{"compound": "SnPtSSe3", "space_group": "P3m1", "method": "rSCAN", "density of states N(E) averaged over approximately EF ± 0.4 eV [states/eV per atom]": 0.138}
{"compound": "Y3CdAlS7", "space_group": "P63", "method": "PET-MAD-S 1.6 (machine-learned potential)", "mean atomic volume [Å^3/atom]": 21.3}
{"compound": "β-InGaO3", "method": "HSE06@PBE", "theoretical minimum vertical band gap [eV]": 3.153, "expt.": "band gap = 3.3 eV (β-Ga2O3 type, approximate)"}
{"compound": "MgCu2-type ZrW2", "system": "Nb substitutional on W, substituted fraction x = 1/16", "method": "r2SCAN", "substitution energy E_sub [eV]": 0.30}
{"compound": "(11-20) intermetallic Ru4Co3 surface", "space_group": "R-3m", "system": "6.5 Å thick", "method": "PBEsol", "mean nearest-neighbour distance [Å]": 2.449, "film thickness t from the outermost nuclear positions [Å]": 5.054, "shortest interatomic distance [Å]": 2.370}
{"compound": "GeSiO4", "space_group": "P21/c", "system": "(010) surface, 6.5 Å film", "method": "HSE06@PBE", "E_vac − E_VBM [eV]": 9.88}
{"compound": "(010) CdSbS2Br surface", "space_group": "C2/m", "system": "5.9 Å thick", "method": "WC", "EA [eV]": 4.74}
{"compound": "TiO2 (titanium oxide)", "space_group": "P4_2/nmc", "method": "PBEsol", "highest Γ-point phonon frequency of the simulation cell [1/cm]": 751.2}
{"compound": "intermetallic AgCu", "system": "(001) film, around 9 Å in thickness", "method": "PBEsol", "density of states N(E) averaged over approximately EF ± 0.2 eV [states/eV per atom]": 0.286}
{"compound": "Mo4Se7S", "system": "sheet", "method": "r2SCAN", "remark": "doubtful", "EA [eV]": 3.80}
{"compound": "(110) Cu4OSe surface", "space_group": "P-43m", "system": "9.9 Å thick", "method": "PBEsol", "workfunction [eV]": 5.12}
{"compound": "Zr3Ti5N4 (zirconium titanium nitride)", "space_group": "Amm2", "method": "AM05", "density of states N(E) averaged over approximately EF ± 0.4 eV [states/eV per atom]": 0.534}
{"compound": "GeSb2Se4", "space_group": "R3m", "method": "vdW-DF-cx", "E_form [eV atom⁻¹]": -0.26}
{"compound": "InAlN2 (indium aluminum nitride)", "space_group": "P3m1", "system": "neutral Al vacancy defect, 36-atom host supercell, chemical potentials taken from the elemental phases", "method": "TPSS", "remark": "doubtful: it includes the strain energy of another functional's geometry", "formation energy E_f [eV]": 8.52}
{"compound": "Mg2SnGeO6", "space_group": "R3", "method": "PBEsol", "remark": "doubtful", "harmonic mean of the directional hole effective masses [m0]": 2.211}
{"compound": "(001) cubic SnO2 surface", "space_group": "Pa-3", "system": "7.7 Å thick", "method": "rigid-ion Morse (force field)", "surface energy per unit area [J/m2]": 2.28}
{"compound": "Sc2Se3 (scandium selenide)", "space_group": "Pnma", "system": "(010)-oriented surface, 5.7 Å thick", "method": "r2SCAN", "EA [eV]": 4.58}
{"compound": "Cd6SnSb (cadmium tin antimonide)", "space_group": "P4/mmm", "system": "Pb substitutional on Cd (next to 8 Cd and 2 Sb), 4.17% Pb doping", "method": "r2SCAN", "density of states N(E) averaged over approximately EF ± 0.4 eV [states/eV per atom]": 0.322}
{"compound": "(11-20) intermetallic AgCuAl3 surface", "space_group": "P3m1", "system": "8.4 Å thick", "method": "LDA", "workfunction [eV]": 4.61}
{"compound": "GaAlP2", "space_group": "R3m", "system": "(11-20) surface, 5.8 Å film", "method": "r2SCAN", "remark": "doubtful: it includes the strain energy of another functional's geometry", "surface energy per unit area [J/m2]": 1.03}
{"compound": "hcp Cu", "system": "neutral H in an interstitial position, 36 atoms/cell", "method": "rSCAN", "density of states N(E) averaged over approximately EF ± 0.4 eV [states/eV per atom]": 0.295}
{"compound": "BiSbTe3", "space_group": "R3m", "system": "sheet, 2-layer slab", "method": "LDA", "E_vac − E_VBM [eV]": 4.88}
{"compound": "W2S3Te", "space_group": "Pmn2_1", "system": "sheet, 1-layer-thick film", "method": "r2SCAN+rVV10", "remark": "doubtful: it includes the strain energy of another functional's geometry", "E_form [eV atom⁻¹]": -0.65}
{"compound": "NbWSi4 (niobium tungsten silicide)", "space_group": "C2/m", "system": "(100)-oriented surface, 4.0 Å thick", "method": "LDA", "remark": "doubtful: it includes the strain energy of another functional's geometry", "surface energy per unit area [J/m2]": 2.39}